Formula; Symmetry; Functional; Remark; B0 [GPa]
tetragonal SrRu2GeP; I4mm; PET-OMat-S (machine-learned potential); -; 74
tetragonal LiLa2AuO2Se2; P-4m2; DFT (PBEsol); -; 75
orthorhombic VWAuPt; Pmmm; PET-OMat-S (machine-learned potential); -; 225
ZnMn3Te4; R3m; SevenNet-0 (machine-learned potential); not the ground state; 39
monoclinic Rh2CuAl5; Pm; DFT (PBEsol); -; 144
orthorhombic Ni2AuZn; Cmmm; DFT (PBEsol); -; 186
tetragonal Nb3V3C5N; P4/mmm; MACE-MPA-0 (machine-learned potential); -; 287
CaAg4P2; Cmmm; PET-MAD-S 1.6 (machine-learned potential); -; 77
tetragonal CuHg2BS4; I-4; DFT (r2SCAN); -; 81
Zn4SnSiO8; I-4; rigid-ion Morse (force field); -; 121
cubic Mn3Pb; Fm-3m; MACE-MPA-0 (machine-learned potential); not the ground state; 79
monoclinic YScLu4Ta2O14; C2/m; DFT (PBEsol); -; 177
monoclinic NbV7Ru4; Cm; DFT (PBEsol); -; 250
monoclinic Sr2AlGa3S4Se4; Pm; PET-OMat-S (machine-learned potential); -; 32
SrCa2Al; P4/mmm; DFT (PBEsol); -; 22
monoclinic Ag2HgPbSTe3; Cm; PET-OMAD-S (machine-learned potential); -; 37